First-principles data

ordered In$_{0.5}$Al$_{0.5}$YN$_{2}$ in I-4, #82 was studied in WC, where its ΔE$_{f}$ equals -1.26 eV/atom.
Na2PbZnF6 in Fm-3m was studied in optB88-vdW, where its volume per atom equals 17.2 Å³ per atom.